Computed values

With rev-vdW-DF2, we obtain for an ordered monolayer of the sulfonic acid C4H10O3S (R-SO3H → RSO3* + ½ H2, R = butyl) on bare Pt(111) substrate (packing density 3.75 molecules/nm², 1 per supercell) a N_gauche in the tails of 0 per cell, a mean molecule–substrate bond count of 2 per molecule and an average length of the bonds between the molecule's oxygen and surface platinum of 2.14 Å. With r2SCAN on HSE06 geometries, we obtain for the C_O-Ca_Ga associate in β-Ga2O3 (C2/m) (charge 0, spin 1/2, on the O site with 3 Ga at a mean 1.91 Å and the Ga site with 6 O at a mean 2.00 Å, about C1 symmetry, nucleus: Ca with 5 O at 2.16 to 2.34 Å and 1 C at 2.58 Å, part of the defect, 2.58 Å from the atom with the most spin) (remark: the isotropic part lacks core polarization) a ⁴³Ca Fermi-contact hyperfine constant of -18.9 MHz and an anisotropic ⁴³Ca hyperfine constant b (A∥ = a + 2b) of -2.64 MHz. Calculations on the Pd_Os defect in OsAl (Pm-3m) (rich limits from the elemental reference phases or the onset of spontaneous vacancy formation, neglecting secondary compound phases) with r2SCAN (remark: not checked against measurements) yield a heat of solution of bulk palladium at the Os-rich limit of -1.17 eV and a heat of solution of bulk palladium at the Al-rich limit of -2.05 eV. With rev-vdW-DF2, we obtain for a single Fe adatom on β-Si3N4(10-10) with 4.5 NH2 and 4.5 NH per nm² (not reacted with the substrate) (remark: the same calculation in r2SCAN+rVV10 missed its lab check; may include a change of the surface itself; rests on an intact structure that is metastable against reacting with the surface) a single-atom adsorption strength relative to the gas-phase atom (higher = more strongly bound) of 1.10 eV. With harmonic transition-state theory on rev-vdW-DF2, we obtain for the reaction Sc(MeCp)2* → Sc(MeCp)* + (MeCp)* on Sc/Si-terminated ScSi(010) (axes c < a < b) (remark: this method missed its lab check on barriers; a much lower path may exist; DFT didn't follow the whole path) a decadic logarithm of the forward rate coefficient in s⁻¹ at 200 °C of -2.6, a decadic logarithm of the forward rate coefficient in s⁻¹ at 300 °C of 0.2, a decadic logarithm of the forward rate coefficient in s⁻¹ at 400 °C of 2.1 and a log10 kb (s⁻¹ per site, unit coverages) at 300 °C of 6.9. With r2SCAN+rVV10, we obtain for a supported Re cluster of 6 atoms on α-SiO2(101) (cristobalite) with 4.9 single SiOH/nm² (energetically preferred flat adsorption geometry) (remark: may include a change of the surface itself) a d_min(Re-Re) in the cluster of 2.24 Å, a minimum distance to surface O atoms of 2.12 Å, a Bader charge transfer from the cluster to the support (positive when the cluster loses electrons) of 0.35 e, a net spin magnetization of the cluster by Hirshfeld partitioning of 1.8 μ_B and an adhesion energy relative to the free cluster frozen in its supported geometry (positive = bound) of 3.07 eV. With PBE0-D3(BJ) on r2SCAN+rVV10 geometries, we obtain for the reaction Ta-O + HBr → Ta-Br + H-O of one molecule with one Ta-O bond in vitreous Ta2O5 (minimum over the sampled bonds of this type) (remark: the same calculation in r2SCAN+rVV10 missed its lab check on reaction energies; a learned potential made the glass; the search is unsure in glasses with a metal; the attacked bond doesn't fully break) an energy change on reaction, starting from the free gas and the gas-free glass (negative when favoured) of -0.47 eV. With HSE06 on r2SCAN geometries, we obtain for an O atom (bonded to 2 In and 1 Ga; 3.82 Å from the defect) at interstitial H (charge -1; as a hydroxyl; nearest metals Zn at 2.3 Å, In at 2.5 Å, Zn at 2.5 Å, In at 2.7 Å and In at 3.0 Å) in amorphous mixed oxide of indium, gallium and zinc in the atomic proportions 3:1:1 (remark: such values missed their lab check; a learned potential made the glass; metals trap two of the electrons, and in HSE06 such forms are almost never as stable as charge +1) a C_Q(¹⁷O) of 5.79 MHz. Calculations on one HF molecule on free-standing graphene with a four-atom hole (one C and its three neighbours) with transition-state theory on HSE06-D3(BJ) on r2SCAN+rVV10 geometries (remark: not checked against measurements; assumes that the spin changes freely; rough, by a factor of ten or more; no tunnelling) yield a log10 of the permeation rate per pore in s⁻¹ from the gas at 1 bar and 25 °C of -30.1 and a log10 of the permeation rate per pore in s⁻¹ from the gas at 1 bar and 400 °C of -10.6. With HSE06, we obtain for substitutional Cl on the O site in amorphous In-Ga-O (In:Ga = 1:5) (remark: a learned potential made the glass; not checked against measurements; the sites that gave a value needn't be typical) a SD over sites of the energy of incorporation from ½Cl2 into an existing oxygen vacancy (charge +2 before, +1 after, Fermi level at the conduction band edge) of 0.72 eV. With r2SCAN, we obtain for an O atom (neighbours In at 2.10 Å (which has 6 O), In at 2.14 Å (5 O), In at 2.15 Å (6 O); 2.86 Å from the defect) at interstitial H (charge -1; as H on metal; nearest metals Zn at 1.6 Å, In at 1.9 Å, Zn at 2.2 Å, In at 3.2 Å and In at 3.2 Å) in amorphous In-Zn mixed oxide with a molar In-to-Zn ratio of 1:1 (remark: not checked against measurements; a learned potential made the glass; usually not the lowest form at this charge; without the cell's charged background, about 0.2 eV higher per unit of positive charge; with the core hole its sign may differ) an initial-state O 1s core-level binding energy shift relative to the O average in the defect-free film of -0.35 eV and a defect-induced initial-state shift in the O 1s binding energy of the same atom of -0.36 eV. Calculations on an H atom (neighbours Ga at 1.56 Å (which has 3 O); nearest O at 2.75 and 2.75 Å) at an O vacancy holding two H (charge 0; as two H on metals; the missing O was bonded to 2 Ga and 1 Zn; nearest metals Ga at 2.0 Å, Zn at 2.0 Å, Ga at 2.3 Å, Ga at 3.2 Å and Ga at 3.2 Å) in amorphous Ga-Zn oxide (Ga:Zn = 2:1) with LAK on r2SCAN geometries (remark: such values missed their lab check, which had only other elements; a learned potential made the glass) yield a ²H NMR quadrupolar coupling parameter C_Q of 0.080 MHz and an EFG asymmetry parameter η of 0.04. Calculations on the N_O-N_O associate in HfO2 (Pca2_1) (charge +3, spin 1/2, on the O site with 3 Hf at a mean 2.10 Å and the O site with 4 Hf at a mean 2.18 Å, about C1 symmetry, nucleus: Hf with 6 O at 1.96 to 2.35 Å and 2 N at 2.21 to 2.70 Å, 2.7 Å from the atom with the most spin) with HSE06 (remark: the electron may be partly the host's own) yield a net spin within the atom's Voronoi cell of 0.030 electrons, an atomic s spin population ρs (PAW sphere) of 0.002 electrons, a p-orbital spin population in the atom's PAW sphere of 0.004 electrons and an atomic d spin population ρd (PAW sphere) of 0.025 electrons. Calculations on a Si dangling bond (backed by two Si and one Ge) near the interface of SiO2 on Si0.75Ge0.25(110) strained to Si (0.8 Å into the Si0.75Ge0.25 from interface 2, total charge 0, reaction: Si-H → bare Si + H in a nearby bond) with HSE06 (remark: one path at one site in one model; the products have a lower arrangement; this method missed its lab check) yield a reaction energy ΔEr (EFS − EIS) of 2.07 eV. Calculations on the Ta_i defect in ordered AlSb0.125As0.875 (F-43m) (ordered alloy) with r2SCAN with HSE06 band edges (remark: a lower state may be missing) yield a maximum stable charge state, q_max of 2 e and a lowest stable charge state q of 0.00 e. Calculations on an O atom (bonded to 2 In and 2 Zn; to 2 In and 1 Zn without the defect; 3.49 Å from the defect) at interstitial H (charge -1; as a hydroxyl; nearest metals Zn at 2.7 Å, In at 2.7 Å, In at 3.1 Å, Zn at 3.2 Å and Ga at 3.3 Å) in amorphous mixed oxide of indium, gallium and zinc in the atomic proportions 1:4:1 with r2SCAN (remark: not checked against measurements; a learned potential made the glass; metals trap two of the electrons, and in HSE06 such forms are almost never as stable as charge +1; without the cell's charged background, about 0.2 eV higher per unit of positive charge; with the core hole its sign may differ) yield an initial-state O 1s core-level binding energy shift relative to the O average in the defect-free film of -0.26 eV and a defect-induced initial-state shift in the O 1s binding energy of the same atom of 0.14 eV.